We ran DFT (r2SCAN) on ZnHfSc₂N (space group P4/mmm) and found that its avg. Bader charge (Sc) is 1.46 e, its avg. Bader charge (Hf) is 1.17 e, its avg. Bader charge (Zn) is -2.00 e and its avg. Bader charge (N) is -2.10 e.